In2Tl2Se3 (C2/m) by r2SCAN+rVV10 => EFG tensor eigenvalue Vzz for In -10.6 ×10²¹ V/m², quadrupole asymmetry parameter for indium 0.05, unsigned quadrupole coupling constant (QCC) of In 198 MHz, maximum indium nuclear quadrupole resonance (NQR) frequency 33.0 MHz